DFT results

We ran r²SCAN on tetragonal HgZnSi2As4 (space group #82) and found that its mass density is 5.69 g/cc and its crystal binding energy relative to isolated atoms is 3.00 eV atom⁻¹. We ran r²SCAN on Sr4Ga11Ge12 (space group Pm-3n) and found that its mass density is 5.35 g/cc, its energy relative to the most stable decomposition products is 32 meV per atom, its crystal binding energy relative to isolated atoms is 3.45 eV atom⁻¹ and its D(E_F) is 0.23 per eV per atom. We ran r²SCAN on orthorhombic Cu5Te4 (space group #25) and found that its mass density is 6.71 g/cc, its energy relative to the most stable decomposition products is 8 meV per atom, its crystal binding energy relative to isolated atoms is 3.25 eV atom⁻¹ and its D(E_F) is 0.37 per eV per atom. We ran GGA-PBEsol on orthorhombic HfTa2Sb (space group #63) and found that its mass density is 14.07 g/cc, its energy relative to the most stable decomposition products is 33 meV per atom and its D(E_F) is 0.58 per eV per atom. We ran r²SCAN on tetragonal BiAl2S4 (space group #126) and found that its mass density is 3.75 g/cc, its energy relative to the most stable decomposition products is -41 meV per atom and its crystal binding energy relative to isolated atoms is 4.07 eV atom⁻¹. We ran r²SCAN+U+rVV10 on cubic Rb2CuScCl6 (space group #225) and found that its mass density is 3.29 g/cc and its energy relative to the most stable decomposition products is 8 meV per atom. We ran r²SCAN on cubic Sc3GaN (space group #221) and found that its mass density is 4.35 g/cc, its energy relative to the most stable decomposition products is -83 meV per atom, its crystal binding energy relative to isolated atoms is 5.23 eV atom⁻¹ and its D(E_F) is 0.44 per eV per atom. When Be2(NH3)B4N4F4 (space group P3) is calculated with r²SCAN+rVV10, the mass density is 1.93 g/cc, the energy relative to the most stable decomposition products is 18 meV per atom and the crystal binding energy relative to isolated atoms is 5.61 eV atom⁻¹. When orthorhombic HfSi3 (space group #63) is calculated with r²SCAN, the mass density is 6.76 g/cc, the energy relative to the most stable decomposition products is 117 meV per atom, the crystal binding energy relative to isolated atoms is 5.40 eV atom⁻¹ and the D(E_F) is 0.23 per eV per atom. We ran r²SCAN on tetragonal Au4Cd3Zn (space group #123) and found that its mass density is 13.68 g/cc, its energy relative to the most stable decomposition products is 11 meV per atom, its crystal binding energy relative to isolated atoms is 2.50 eV atom⁻¹ and its D(E_F) is 0.25 per eV per atom. When orthorhombic NbNCl (space group #59) is calculated with r²SCAN, the mass density is 4.25 g/cc, the energy relative to the most stable decomposition products is 19 meV per atom, the crystal binding energy relative to isolated atoms is 5.53 eV atom⁻¹ and the D(E_F) is 0.24 per eV per atom. When Bi2TeS2 (space group R3m) is calculated with r²SCAN+rVV10, the mass density is 7.03 g/cc, the energy relative to the most stable decomposition products is 21 meV per atom and the crystal binding energy relative to isolated atoms is 3.13 eV atom⁻¹. We ran r²SCAN+rVV10 on cubic (BF3)(PF3) (space group #198) and found that its mass density is 2.09 g/cc, its energy relative to the most stable decomposition products is 45 meV per atom and its crystal binding energy relative to isolated atoms is 4.63 eV atom⁻¹. When monoclinic Cs3KPd2C4 (space group #8) is calculated with r²SCAN, the mass density is 4.12 g/cc and the crystal binding energy relative to isolated atoms is 4.20 eV atom⁻¹. We ran r²SCAN on fcc Ir and found that its mass density is 22.47 g/cc, its energy relative to the most stable decomposition products is 0 meV per atom, its crystal binding energy relative to isolated atoms is 7.12 eV atom⁻¹ and its D(E_F) is 0.87 per eV per atom. In experiments on it, the density is 22.5 g/cm³ (fcc, 293 K) and the cohesive energy is 690 kJ/mol (heat of atomization at 298 K). We ran GGA-PBEsol on trigonal Ir2Ga2Si (space group #164) and found that its mass density is 12.13 g/cc, its energy relative to the most stable decomposition products is 95 meV per atom and its D(E_F) is 0.41 per eV per atom.